## MgAl<sub>2</sub>O<sub>4</sub> in non-crystalline form, one Ar atom, at one cell's bottleneck, in a ring of 4 Al, 1 Mg and 5 O atoms, centred 1.36 Å from the nearest atom of the undisturbed glass, closest contact Ar to O 2.37 Å
r2SCAN on r2SCAN+rVV10 geometries results
remark: not checked against measurements; a learned potential made the glass; bonds of the glass change; a lower path may be missing
overall permeation barrier along the optimal minimum-energy path (MEP) through the glass, referenced to the isolated gas species: 5.15 eV
percolation barrier for diffusion through the glass, measured from the deepest site: 2.88 eV

## Sc<sub>2</sub>O<sub>3</sub> in non-crystalline form, one Ar atom, at one cell's bottleneck, in a ring of 4 Sc and 4 O atoms, centred 1.71 Å from the nearest atom of the undisturbed glass, closest contact Ar to O 2.35 Å
r2SCAN+rVV10 results
remark: not checked against measurements; a learned potential made the glass; bonds of the glass change; a lower path may be missing
overall permeation barrier along the optimal minimum-energy path (MEP) through the glass, referenced to the isolated gas species: 4.84 eV
percolation barrier for diffusion through the glass, measured from the deepest site: 2.55 eV
ZPE correction to the permeation barrier: 0.04 eV

## GeO<sub>2</sub> in non-crystalline form, one HF molecule, at one cell's bottleneck, in a ring of 9 Ge and 9 O atoms, centred 2.43 Å from the nearest atom of the undisturbed glass, closest contact H to O 1.75 Å
r2SCAN on r2SCAN+rVV10 geometries results
remark: not checked against measurements; a learned potential made the glass
overall permeation barrier along the optimal minimum-energy path (MEP) through the glass, referenced to the isolated gas species: -0.04 eV
percolation barrier for diffusion through the glass, measured from the deepest site: 0.48 eV

## HfAl<sub>2</sub>O<sub>5</sub> in non-crystalline form, one Kr atom, at one cell's bottleneck, in a ring of 4 Al, 2 Hf and 6 O atoms, centred 1.54 Å from the nearest atom of the undisturbed glass, closest contact Kr to O 2.54 Å
r2SCAN on r2SCAN+rVV10 geometries results
remark: not checked against measurements; a learned potential made the glass; bonds of the glass change; a lower path may be missing
overall permeation barrier along the optimal minimum-energy path (MEP) through the glass, referenced to the isolated gas species: 6.10 eV
percolation barrier for diffusion through the glass, measured from the deepest site: 4.25 eV

## La<sub>2</sub>Si<sub>2</sub>O<sub>7</sub> in non-crystalline form, one H2 molecule, at one cell's bottleneck, in a ring of 2 La, 3 Si and 5 O atoms, centred 0.85 Å from the nearest atom of the undisturbed glass, closest contact H to O 2.03 Å
rev-vdW-DF2 on r2SCAN+rVV10 geometries results
remark: not checked against measurements; a learned potential made the glass; bonds of the glass change
overall permeation barrier along the optimal minimum-energy path (MEP) through the glass, referenced to the isolated gas species: 1.11 eV
percolation barrier for diffusion through the glass, measured from the deepest site: 1.19 eV

## amorphous Si<sub>44</sub>O<sub>66</sub> (SiOₓ, x = 1.5), one NH3 molecule, at one cell's bottleneck, in a ring of 9 Si and 6 O atoms, centred 1.85 Å from the nearest atom of the undisturbed glass, closest contact H to O 1.90 Å
rev-vdW-DF2 on r2SCAN+rVV10 geometries results
remark: not checked against measurements; the glass is a bond-switching model; for the intact gas, which may also react with the glass
overall permeation barrier along the optimal minimum-energy path (MEP) through the glass, referenced to the isolated gas species: 0.90 eV
percolation barrier for diffusion through the glass, measured from the deepest site: 1.47 eV

## Zr<sub>2</sub>Al<sub>2</sub>O<sub>7</sub> in non-crystalline form, one N2 molecule, bottleneck of one cell, d(center–nearest atom) = 1.51 Å in the unperturbed host, guest–host d<sub>min</sub> = 2.17 Å for N···O
PBE0-D3(BJ) on r2SCAN+rVV10 geometries results
remark: not checked against measurements; a learned potential made the glass; bonds of the glass change; for the intact gas, which may also react with the glass; the gas is partly an ion, which semilocal DFT favours; a lower path may be missing
overall permeation barrier along the optimal minimum-energy path (MEP) through the glass, referenced to the isolated gas species: 5.85 eV
percolation barrier for diffusion through the glass, measured from the deepest site: 4.20 eV

## Hf<sub>2</sub>Si<sub>2</sub>O<sub>5</sub>N<sub>2</sub> in non-crystalline form, one H2O molecule, at one cell's bottleneck, in a ring of 3 Hf, 2 Si, 1 N and 4 O atoms, centred 1.84 Å from the nearest atom of the undisturbed glass, closest contact H to O 1.45 Å
rev-vdW-DF2 on r2SCAN+rVV10 geometries results
remark: not checked against measurements; a learned potential made the glass; for the intact gas, which may also react with the glass
overall permeation barrier along the optimal minimum-energy path (MEP) through the glass, referenced to the isolated gas species: 1.53 eV
percolation barrier for diffusion through the glass, measured from the deepest site: 2.62 eV

## Al<sub>2</sub>SiO<sub>5</sub> in non-crystalline form, one Ne atom, at one cell's bottleneck, in a ring of 4 Al, 2 Si and 6 O atoms, centred 1.86 Å from the nearest atom of the undisturbed glass, closest contact Ne to O 2.25 Å
r2SCAN+rVV10 results
remark: not checked against measurements; a learned potential made the glass
overall permeation barrier along the optimal minimum-energy path (MEP) through the glass, referenced to the isolated gas species: 1.61 eV
percolation barrier for diffusion through the glass, measured from the deepest site: 1.73 eV
ZPE correction to the permeation barrier: 0.04 eV

## MgSiO<sub>3</sub> in non-crystalline form, one Ar atom, at one cell's bottleneck, in a ring of 3 Mg, 3 Si and 6 O atoms, centred 2.03 Å from the nearest atom of the undisturbed glass, closest contact Ar to O 2.60 Å
rev-vdW-DF2 on r2SCAN+rVV10 geometries results
remark: not checked against measurements; a learned potential made the glass; bonds of the glass change; one of the path's saddles is unconfirmed, so the barrier may be too low; a lower path may be missing
overall permeation barrier along the optimal minimum-energy path (MEP) through the glass, referenced to the isolated gas species: 4.01 eV
percolation barrier for diffusion through the glass, measured from the deepest site: 3.54 eV

## ZrSiO<sub>4</sub> in non-crystalline form, one Kr atom, at one cell's bottleneck, in a ring of 1 Zr, 6 Si and 7 O atoms, centred 1.67 Å from the nearest atom of the undisturbed glass, closest contact Kr to O 2.67 Å
r2SCAN on r2SCAN+rVV10 geometries results
remark: not checked against measurements; a learned potential made the glass
overall permeation barrier along the optimal minimum-energy path (MEP) through the glass, referenced to the isolated gas species: 3.44 eV
percolation barrier for diffusion through the glass, measured from the deepest site: 3.11 eV

## InGaZnO<sub>4</sub> in non-crystalline form, one Ne atom, at one cell's bottleneck, in a ring of 2 Ga, 1 In, 2 Zn and 5 O atoms, centred 0.91 Å from the nearest atom of the undisturbed glass, closest contact Ne to Zn 2.15 Å
rev-vdW-DF2 on r2SCAN+rVV10 geometries results
remark: not checked against measurements; a learned potential made the glass; bonds of the glass change; the top is approximate, as no saddle converged
overall permeation barrier along the optimal minimum-energy path (MEP) through the glass, referenced to the isolated gas species: 2.56 eV
percolation barrier for diffusion through the glass, measured from the deepest site: 1.86 eV

## GeSe in non-crystalline form, one Ar atom, bottleneck of one cell, d(center–nearest atom) = 2.47 Å in the unperturbed host, guest–host d<sub>min</sub> = 3.08 Å for Ar···Se
PBE0-D3(BJ) on r2SCAN+rVV10 geometries results
remark: not checked against measurements; a learned potential made the glass; bonds of the glass change; what the saddle joins is unconfirmed; the barrier is only a lower bound for its path; a lower path may be missing
overall permeation barrier along the optimal minimum-energy path (MEP) through the glass, referenced to the isolated gas species: 1.81 eV
percolation barrier for diffusion through the glass, measured from the deepest site: 1.46 eV

## amorphous Y2O3, one N2 molecule, at one cell's bottleneck, in a ring of 4 Y and 4 O atoms, centred 1.91 Å from the nearest atom of the undisturbed glass, closest contact N to O 2.32 Å
PBE0-D3(BJ) on r2SCAN+rVV10 geometries results
remark: not checked against measurements; a learned potential made the glass
overall permeation barrier along the optimal minimum-energy path (MEP) through the glass, referenced to the isolated gas species: 2.62 eV
percolation barrier for diffusion through the glass, measured from the deepest site: 2.29 eV

## TiSi<sub>2</sub>O<sub>6</sub> in non-crystalline form, one Ar atom, at one cell's bottleneck, in a ring of 3 Ti, 3 Si and 6 O atoms, centred 2.11 Å from the nearest atom of the undisturbed glass, closest contact Ar to O 2.64 Å
PBE0-D3(BJ) on r2SCAN+rVV10 geometries results
remark: not checked against measurements; a learned potential made the glass
overall permeation barrier along the optimal minimum-energy path (MEP) through the glass, referenced to the isolated gas species: 1.61 eV
percolation barrier for diffusion through the glass, measured from the deepest site: 1.86 eV

## borophosphosilicate glass with three B and two P to 14 Si (modelled as Si28B6P4O75), one Cl2 molecule, at one cell's bottleneck, in a ring of 8 Si, 1 B, 2 P and 11 O atoms, centred 1.82 Å from the nearest atom of the undisturbed glass, closest contact Cl to O 2.68 Å
r2SCAN on r2SCAN+rVV10 geometries results
remark: not checked against measurements; the glass is a bond-switching model
overall permeation barrier along the optimal minimum-energy path (MEP) through the glass, referenced to the isolated gas species: 1.52 eV
percolation barrier for diffusion through the glass, measured from the deepest site: 1.60 eV